First-principles data

orthorhombic MnFePdNi (space group Pmm2) / PBEsol / net magnetization: 1.8 Bohr magnetons per atom
orthorhombic Tl$_2$NiGaF$_7$ (space group Imma) / PBE+U / net magnetization: 0.0 Bohr magnetons per atom
rhombohedral MnTi$_2$SnO$_6$ (space group R3), +2% biaxial strain in the (0001) plane, other dimensions held / PBE / net magnetization: 0.5 Bohr magnetons per atom
monoclinic AuCoAsO$_4$ (space group P2$_1$/c) / PBE+U / net magnetization: 0.0 Bohr magnetons per atom
Co2As (space group P4/nmm), on the lattice of Cu2As / PBEsol / net magnetization: 0.4 Bohr magnetons per atom
rock-salt NdO / PBE / net magnetization: 1.8 Bohr magnetons per atom
tetragonal Mn$_3$PtO (space group P$\bar{4}$m2), +1.6% uniaxial strain along [110] / PBEsol (remark: doubtful: the cells may differ in a second way, such as a distortion that only some of them made, so their differences needn't come from the stated change) / net magnetization: 0.0 Bohr magnetons per atom
MnNi3 (space group Pmmm) / WC / net magnetization: 1.2 Bohr magnetons per atom; vs measured: MnNi3 (Cu3Au type, Pm-3m): saturation moment per atom 1.1 μB (0 K, ordered state)
orthorhombic Mn$_5$NiSnGe (space group Amm2), -1% uniaxial strain along [001] / PBE / net magnetization: 1.1 Bohr magnetons per atom
rhombohedral Mn$_2$PBr (space group R3m), at 1.5 GPa / rev-vdW-DF2 / net magnetization: 0.5 Bohr magnetons per atom
orthorhombic HfZr$_2$TiS$_8$ (space group Pmm2) / SCAN / net magnetization: 0.0 Bohr magnetons per atom
hexagonal CaLi$_9$Co$_2$ (space group P6/mmm) / LDA / net magnetization: 0.2 Bohr magnetons per atom
MnPS3 (space group C2/m) / RPBE (remark: not the ground state) / net magnetization: 1.0 Bohr magnetons per atom
FeIrPt2 (space group Fm-3m) / LDA / net magnetization: 0.8 Bohr magnetons per atom
tetragonal TiTaO$_4$ (space group P$\bar{4}$m2) / PBE / net magnetization: 0.2 Bohr magnetons per atom
tetragonal CsMn$_2$P$_2$ (space group I4/mmm), -0.8% biaxial strain in the (001) plane / LDA / net magnetization: 0.7 Bohr magnetons per atom
cubic TaCo$_2$ (space group Fd$\bar{3}$m), +1% biaxial strain in the (111) plane / LDA / net magnetization: 0.2 Bohr magnetons per atom
L12 WCo$_3$ / r2SCAN / net magnetization: 0.3 Bohr magnetons per atom
cubic ZrFe$_2$ (space group Fd$\bar{3}$m), on the lattice of ZrV2 / r2SCAN / net magnetization: 1.3 Bohr magnetons per atom; vs measured: unstrained ZrFe2 (cubic Laves, Fd-3m): saturation moment per atom 1.04 μB (polycrystal, 4.2 K, saturation magnetization)
beta-Fe$_2$PO$_5$, +0.5% uniaxial strain along [110] / r2SCAN / net magnetization: 0.0 Bohr magnetons per atom
Ti3Mo (space group Fm-3m) / PBEsol / net magnetization: 0.0 Bohr magnetons per atom
tetragonal Na$_2$Mn$_2$AsSb (space group P4mm), -2.25% biaxial strain in the (001) plane, other dimensions held / LDA / net magnetization: 0.0 Bohr magnetons per atom
C15 NbCo2 (space group Fd-3m) / PBE (remark: doubtful) / net magnetization: 0.1 Bohr magnetons per atom
cubic YTlNi$_6$O$_8$ (space group Pm$\bar{3}$) / r2SCAN / net magnetization: 0.4 Bohr magnetons per atom
orthorhombic Li$_2$GeMn$_3$O$_8$ (space group Cmc2$_1$) / PBE+U / net magnetization: 0.0 Bohr magnetons per atom
CoAgC2 (space group Amm2) / PBE / net magnetization: 0.3 Bohr magnetons per atom
orthorhombic MnFe$_3$Pt$_2$Pd$_2$ (space group Pmmm) / LDA / net magnetization: 1.6 Bohr magnetons per atom
monoclinic Co$_2$Ag$_3$Cu (space group P2/m) / PBE / net magnetization: 0.6 Bohr magnetons per atom
trigonal FeBr$_2$ (space group P$\bar{3}$m1), on the lattice of FeCl2 / r2SCAN+rVV10 / net magnetization: 1.3 Bohr magnetons per atom
rhombohedral EuMnO$_2$ (space group R$\bar{3}$m), +2% biaxial strain in the (0001) plane / PBE (remark: not the ground state) / net magnetization: 2.9 Bohr magnetons per atom
monoclinic Ru$_2$FeNi (space group C2/m), +2.4% biaxial strain in the (001) plane / PBE / net magnetization: 0.6 Bohr magnetons per atom
hexagonal Li$_6$CoPb$_2$ (space group P$\bar{6}$2m) / LDA / net magnetization: 0.1 Bohr magnetons per atom